Calculations on Pd2MnPt3Ni2 (Cmmm) with PET-OMat-S (machine-learned potential) (remark: without LO-TO splitting) yield a highest phonon wavenumber at q = 0 (without LO–TO splitting) of 224 1/cm.